non-crystalline In–Ga–Zn oxide with [In]:[Ga]:[Zn] = 3:1:1, O atom (bonded to 3 In and 1 Ga; 3.29 Å from the defect) at interstitial H (charge +1; as a hydroxyl; nearest metals In at 2.6 Å, In at 2.7 Å, In at 2.8 Å, Ga at 2.8 Å and In at 3.0 Å)
functional: r²SCAN
remark: not checked against measurements; a learned potential made the glass; without the cell's charged background, about 0.2 eV higher per unit of positive charge; with the core hole its sign may differ
initial-state chemical shift of the O 1s binding energy from its mean in the defect-free film: 0.34 eV
O 1s binding energy shift in the initial-state approximation, relative to the same atom without the defect: 0.03 eV

NH₃/diamond(111) with 1 ML of H atop the surface C atoms, not dissociated, surface concentration 1.14E14 cm-2
functional: CCSD(T)-corrected RPA+rSE//r2SCAN+rVV10
remark: not checked against measurements
adsorption energy E_ads (negative = exothermic): -0.10 eV